Computed values

Within optB88-vdW, a (10-10)-oriented ZnNi3Sc2 surface [P63/mmc] (d_slab = 12.9 Å) is found to have a WF of 2.94 eV.
a (0 1 0)-oriented IrPTe surface [Pmn21] (d_slab = 9.8 Å) was studied in DFT (r2SCAN), where its WF equals 4.89 eV.
Within DFT (PBEsol), a slab cut parallel to the (110) plane of CuPt2Co (thickness ≈ 8 Å, Rh substituted for the outermost Co) is found to have a WF of 5.32 eV.
Within DFT (PBEsol), a (0 0 1)-oriented CrHf2N3 surface [Immm] (d_slab = 4.6 Å) is found to have a WF of 3.74 eV.
Within vdW-DF3-opt1, a (1 0 0)-oriented AlAuTa2 surface [I4/mmm] (d_slab = 9.7 Å) is found to have a WF of 4.42 eV.
a (0 1 0)-oriented Al6Co5Fe surface [Cmmm] (d_slab = 18.0 Å) was studied in WC, where its WF equals 4.75 eV.
a (11-20)-oriented Y2Mg4Ca3 surface [P-3m1] (d_slab = 11.0 Å) was studied in DFT (PBEsol), where its WF equals 3.29 eV.
a (0 0 1)-oriented NiFe2 surface [Cmcm] (d_slab = 8.5 Å) was studied in DFT (PBEsol), where its WF equals 4.49 eV.
a (1 1 0)-oriented ordered NiGa0.8Al0.2 surface [P4/mmm] (d_slab = 8.2 Å) was studied in hybrid DFT (HSE06), where its WF equals 4.84 eV.
A slab cut parallel to the (110) plane of Pd5Sc4Ca (approximately 9 Å thick, indexed in the ordered unit cell, with La on the outermost Ca sites) was studied in DFT (PBEsol), where its WF equals 3.36 eV.
Within DFT-LDA, a (10-10)-oriented CoIr2Ru3 surface [P-3m1] (d_slab = 4.6 Å) is found to have a WF of 4.81 eV.
Within rev-vdW-DF2, a 2D form of ReW2S6 [Cm] (2-layer-thick film) is found to have a WF of 4.24 eV.
Within DFT (PBEsol), a (1 0 0)-oriented Ni5Pd2Co2 surface [C2/m] (d_slab = 15.4 Å) is found to have a WF of 4.56 eV.
a (10-11)-oriented Pd4Mo surface [R-3m] (d_slab = 7.1 Å) was studied in r2SCAN+D3(BJ)-ATM, where its WF equals 4.78 eV.
Within DFT (r2SCAN), a (10-10)-oriented Sn6PdPt2 surface [P-3m1] (d_slab = 7.9 Å) is found to have a WF of 4.48 eV.
a (1 1 0)-oriented Zr5NO2 surface [C2/c] (d_slab = 9.8 Å) was studied in MVS, where its WF equals 3.15 eV.
a (1 1 0)-oriented CuYP surface [I41md] (d_slab = 4.1 Å) was studied in r2SCAN+SOC, where its WF equals 3.23 eV.
Within hybrid DFT (HSE06), a (1 1 0)-oriented ordered Ta0.5Nb0.5W surface [Fm-3m] (d_slab = 4.5 Å) is found to have a WF of 4.69 eV.
Within DFT (PBEsol), a slab cut parallel to the (100) plane of Al2Au2Zr (thickness ≈ 8 Å, Sn substituted for the outermost Al) is found to have a WF of 4.67 eV.
The (110) surface of La3Cu [P4/mmm] (12.8 Å film) was studied in optB88-vdW, where its WF equals 2.97 eV.
Within hybrid DFT (HSE06), a (1 0 0)-oriented CuPd2La2 surface [Immm] (d_slab = 9.1 Å) is found to have a WF of 2.92 eV.
a (3 1 1)-oriented Mn3Ge surface [Pm-3m] (d_slab = 6.5 Å) was studied in DFT (PBEsol) (remark: doubtful), where its WF equals 4.29 eV.
Within DFT (r2SCAN), a (0 0 1)-oriented Al12Re surface [Im-3] (d_slab = 3.7 Å) is found to have a WF of 4.20 eV.
The (010) surface of Ba8ZnGa2 [C2/m] (8.6 Å film) was studied in hybrid DFT (HSE06), where its WF equals 2.38 eV.
Within hybrid DFT (HSE06), a (1 0 0)-oriented AuNbHf surface [P4/nmm] (d_slab = 3.4 Å) is found to have a WF of 3.72 eV.
The (110) surface of MnFe3PtNi3 [P4mm] (7.3 Å film) was studied in DFT (PBEsol), where its WF equals 4.77 eV.
a (11-20)-oriented WNb2TaC4 surface [R3m] (d_slab = 4.7 Å) was studied in DFT (PBEsol), where its WF equals 4.33 eV.
A 2D form of AsP [P2/m] (3-layer-thick film) was studied in PBEsol+D3(BJ), where its WF equals 4.42 eV.
Within r2SCAN+SOC, a (1 0 1)-oriented Ag2Au4Ca surface [I4/mmm] (d_slab = 4.3 Å) is found to have a WF of 4.93 eV.
A slab cut parallel to the (100) plane of In2Pd4Ca (approximately 8 Å thick, indexed in the ordered unit cell, with Ga on the outermost In sites) was studied in HISS, where its WF equals 4.35 eV.
Within SG4, a (110) film of TiRuIrAl (about 11 Å thick) is found to have a WF of 4.55 eV.
Within DFT (r2SCAN), a (1 0 1)-oriented NiSc5Mg4 surface [P4/mmm] (d_slab = 12.6 Å) is found to have a WF of 3.44 eV.